Simulation summary

We ran r²SCAN+rVV10 on Cs2Tl2SnBr6 (C2/m) and found that its computed SOC-corrected minimum direct gap is 2.56 eV. We ran r2SCAN meta-GGA on rhombohedral Ta4Ca3O12F2 (R-3m, no. 166) and found that its computed SOC-corrected minimum direct gap is 4.13 eV. When monoclinic rubidium mercury iodide (Rb2HgI4) (P2_1/m, no. 11) is calculated with r²SCAN+rVV10, the computed SOC-corrected minimum direct gap is 2.08 eV. We ran r²SCAN+rVV10 on trigonal yttrium bismuth sulfide (Y2Bi4S9) (P-3c1, no. 165) and found that its computed SOC-corrected minimum direct gap is 0.92 eV. When monoclinic sodium lithium lead selenide (NaLiPbSe2) (C2/m, no. 12) is calculated with r²SCAN+rVV10, the computed SOC-corrected minimum direct gap is 1.71 eV. When BeThN2 (Cmcm) is calculated with r2SCAN meta-GGA, the computed SOC-corrected minimum direct gap is 0.56 eV. When trigonal ordered HfSe0.5S1.5 (P-3m1, no. 164) is calculated with r²SCAN+rVV10, the computed SOC-corrected minimum direct gap is 1.09 eV. We ran r²SCAN+rVV10 on rhombohedral strontium tin sulfide (SrSnS3) (R-3, no. 148) and found that its computed SOC-corrected minimum direct gap is 2.16 eV. We ran r²SCAN+rVV10 on monoclinic calcium silver mercury chloride (CaAgHgCl5) (C2/c, no. 15) and found that its computed SOC-corrected minimum direct gap is 2.39 eV. When KBaHI2 (P4/nmm) is calculated with r²SCAN+rVV10, the computed SOC-corrected minimum direct gap is 3.43 eV. When monoclinic Tl2NaSbCl6 (P2_1/c, no. 14) is calculated with r²SCAN+rVV10, the computed SOC-corrected minimum direct gap is 3.36 eV. We ran r2SCAN meta-GGA on Ra2PbTeO6 (Fm-3m) and found that its computed SOC-corrected minimum direct gap is 3.23 eV.